Calculated properties

Mg4Hg2Se4TeS (Cm, no. 8) / HSE06 hybrid DFT / heat of formation -1.0 eV per atom
ScZrGa (I4mm, no. 107) / r2SCAN meta-GGA / heat of formation -0.4 eV per atom
LaAg (Cmcm) / HSE06 hybrid DFT / heat of formation -0.3 eV per atom
Cs2Ba2BiSb (P-4m2) / HSE06 hybrid DFT / heat of formation -0.7 eV per atom
LaOs2Al2B (P4/mmm, no. 123) / PET-OMat-S (machine-learned potential) / heat of formation -0.5 eV per atom
CsAuCaTe2 (Cmme) / vdW-DF3-opt2 / heat of formation -1.0 eV per atom
Sr2Ag3AuAl6 (P-6m2, no. 187) / DFT (PBEsol) / heat of formation -0.4 eV per atom
Sn2GeSi (C2, no. 5) / PET-OMat-S (machine-learned potential) / heat of formation 0.1 eV per atom
MnCo4Ga3 (R-3m, no. 166) / r²SCAN+rVV10 / heat of formation -0.2 eV per atom
Ga2TaAsO8 (Cmmm, no. 65) / DFT-LDA (remark: doubtful: it includes the strain energy of another functional's geometry) / heat of formation -2.2 eV per atom
CaRuCoAs2 (I-4m2, no. 119) / MACE-MPA-0 (machine-learned potential) (remark: doubtful: it relaxed to a cell whose proportions differ from the given one's by over 8%) / heat of formation -0.6 eV per atom
YLu3Zn2In2 (I4mm) / rVV10 (remark: doubtful: it includes the strain energy of another functional's geometry) / heat of formation -0.4 eV per atom